When hydrogen in an interstitial position in Bi$_{4}$(P$_{2}$Se$_{6}$)$_{3}$ (#2) is calculated with DD-RSH-CAM, the (+1/-1) charge transition level above the VBM is 1.57 eV and the (+1/-1) charge transition level below the CBM is 0.58 eV.

When a tantalum substitutional on uranium in Li$_{4}$UO$_{5}$ (#87) is calculated with r2SCAN with HSE06 band edges, the PL FWHM (300 K, electron capture, initial charge 0) is 0.70 eV.